Computed values

At the r2SCAN level, an O atom (bonded to 3 In and 1 Ga; 2.86 Å from the defect) at an O vacancy (charge 0; the missing O was bonded to 1 In and 2 Zn; nearest metals Zn at 1.4 Å, In at 1.7 Å, Zn at 1.8 Å, In at 3.2 Å and Zn at 3.5 Å) in amorphous phase of InGaZnO4 (270 K/ps quench) (remark: not checked against measurements; a learned potential made the glass; the structure isn't a minimum in HSE06; with the core hole its sign may differ) shows an initial-state O 1s binding energy relative to the average for oxygen in the defect-free film of -0.23 eV and an initial-state oxygen 1s core-electron binding energy minus that of the same atom without the defect of -0.06 eV.